We ran r2SCAN meta-GGA on ThCo3 [Cmcm] and found that its area-weighted mean surface energy from the Wulff construction is 1.69 J m-2, its fraction of the Wulff shape covered by the predominant {hkl} family is 38 %, its flatness of the equilibrium crystal habit is 1.04, its degree of elongation of the equilibrium particle shape is 1.04, its sphericity of the equilibrium crystal shape is 0.95 and its 5 nm particle formation energy is 0.175 eV/atom.
When K2Pt7In2Sn6 [P-3m1] is calculated with r2SCAN+rVV10, the area-weighted mean surface energy from the Wulff construction is 0.38 J m-2, the fraction of the Wulff shape covered by the predominant {hkl} family is 70 %, the flatness of the equilibrium crystal habit is 4.19, the degree of elongation of the equilibrium particle shape is 1, the sphericity of the equilibrium crystal shape is 0.65 and the 5 nm particle formation energy is -0.393 eV/atom.
We ran r2SCAN+rVV10 on orthorhombic SrLaYScO5Cl [Pcca, orthorhombic] and found that its area-weighted mean surface energy from the Wulff construction is 0.62 J m-2, its fraction of the Wulff shape covered by the predominant {hkl} family is 60 %, its flatness of the equilibrium crystal habit is 3.06, its degree of elongation of the equilibrium particle shape is 1, its sphericity of the equilibrium crystal shape is 0.74 and its 5 nm particle formation energy is -3.520 eV/atom.
When orthorhombic Ba3Ni2PtO9 [Pnma, orthorhombic] is calculated with r2SCAN+U, the area-weighted mean surface energy from the Wulff construction is 0.83 J m-2, the fraction of the Wulff shape covered by the predominant {hkl} family is 49 %, the flatness of the equilibrium crystal habit is 1.04, the degree of elongation of the equilibrium particle shape is 2.71, the sphericity of the equilibrium crystal shape is 0.82 and the 5 nm particle formation energy is -1.747 eV/atom.
When tetragonal ordered K0.5Li0.5Sn [I4_1/acd, tetragonal] is calculated with r2SCAN+rVV10 (remark: with most of the surface rearranged), the area-weighted mean surface energy from the Wulff construction is 0.31 J m-2, the flatness of the equilibrium crystal habit is 1.1, the degree of elongation of the equilibrium particle shape is 1 and the 5 nm particle formation energy is -0.203 eV/atom.
When monoclinic ThZr5C4N2 [P2_1/m, monoclinic] is calculated with r2SCAN meta-GGA, the area-weighted mean surface energy from the Wulff construction is 1.03 J m-2, the fraction of the Wulff shape covered by the predominant {hkl} family is 53 %, the flatness of the equilibrium crystal habit is 2.25, the degree of elongation of the equilibrium particle shape is 1.01, the sphericity of the equilibrium crystal shape is 0.75 and the 5 nm particle formation energy is -1.118 eV/atom.
We ran r2SCAN+U on brannerite-type magnesium metavanadate and found that its area-weighted mean surface energy from the Wulff construction is 0.70 J m-2, its fraction of the Wulff shape covered by the predominant {hkl} family is 24 %, its flatness of the equilibrium crystal habit is 1.37, its degree of elongation of the equilibrium particle shape is 1.02, its sphericity of the equilibrium crystal shape is 0.90 and its 5 nm particle formation energy is -2.471 eV/atom.
We ran r2SCAN+rVV10 on trigonal RePt2 [P-3m1, trigonal] (face: (0 0 1)) and found that its area-weighted mean surface energy from the Wulff construction is 2.40 J m-2, its fraction of the Wulff shape covered by the predominant {hkl} family is 28 %, its flatness of the equilibrium crystal habit is 1.1, its degree of elongation of the equilibrium particle shape is 1, its sphericity of the equilibrium crystal shape is 0.92 and its 5 nm particle formation energy is 0.222 eV/atom.
When tetragonal BaPrRu4Si2As2 [P4/mmm, tetragonal] is calculated with r2SCAN meta-GGA, the area-weighted mean surface energy from the Wulff construction is 1.25 J m-2, the fraction of the Wulff shape covered by the predominant {hkl} family is 42 %, the flatness of the equilibrium crystal habit is 2.2, the degree of elongation of the equilibrium particle shape is 1, the sphericity of the equilibrium crystal shape is 0.86 and the 5 nm particle formation energy is -0.663 eV/atom.
We ran r2SCAN+rVV10 on hexagonal Hf2BBi [P6_3/mmc, hexagonal] and found that its area-weighted mean surface energy from the Wulff construction is 1.69 J m-2, its fraction of the Wulff shape covered by the predominant {hkl} family is 30 %, its flatness of the equilibrium crystal habit is 1.18, its degree of elongation of the equilibrium particle shape is 1, its sphericity of the equilibrium crystal shape is 0.94 and its 5 nm particle formation energy is -0.330 eV/atom.
When tetragonal NaHf8Cu4Si8P4Te2Se2Cl [I4/mmm, tetragonal] is calculated with r2SCAN+rVV10, the area-weighted mean surface energy from the Wulff construction is 0.43 J m-2, the fraction of the Wulff shape covered by the predominant {hkl} family is 82 %, the flatness of the equilibrium crystal habit is 8.6, the degree of elongation of the equilibrium particle shape is 1 and the sphericity of the equilibrium crystal shape is 0.48.
When Ti4Cd2Zn2B7 [P-3m1] is calculated with r2SCAN meta-GGA, the area-weighted mean surface energy from the Wulff construction is 0.71 J m-2, the fraction of the Wulff shape covered by the predominant {hkl} family is 80 %, the flatness of the equilibrium crystal habit is 8.26 and the degree of elongation of the equilibrium particle shape is 1.